Calculated properties

formula  theory  differential E_ads(O) at final coverage [eV]  average adsorption energy E_ads per oxygen adatom [eV]
chemisorbed oxygen on W(110) dosed at 250 K with 1000 L of O2  the mean of r2SCAN and BEEF-vdW  -3.38  -3.85
chemisorbed oxygen on V(110) dosed at 700 K with 300 L of O2  PET-MAD (a learned potential)  -3.83  -5.50
O adsorbed on monolayer Pd on Ru(0001) after exposure to 300 L of O2 at 600 K  PET-MAD (a learned potential)  -1.09  -1.58
oxygen on a monolayer of Rh on Ir(111), after 50 L of O2 at 450 K  r2SCAN (VASP, hop ceiling: 10)  -1.69  -1.92